First-principles data

DFT (LDA) gives monoclinic K4Cl2IBr (space group P2/m, no. 10) (1 + 1 superlattice) an E_form of -2.0 eV/atom. DFT-PBE predicts that orthorhombic PdAuCu2Sn4 (space group Pmm2, no. 25) (2 + 2 superlattice) has an E_form of -0.2 eV/atom. DFT-PBEsol predicts that hexagonal HfMoN2 (space group P-6m2, no. 187) has an E_form of -1.0 eV/atom. r2SCAN+D3(BJ) gives SrCaH4 (space group P4/mmm) (1 + 1 superlattice) an E_form of -0.7 eV/atom.